DFT results

InAlSb2 [Pmn21], -0.75% biaxial strain in the (100) plane
functional: SevenNet-l3i5 (machine-learned potential)
remark: without LO-TO splitting
highest optical phonon frequency at Γ: 269 cm⁻¹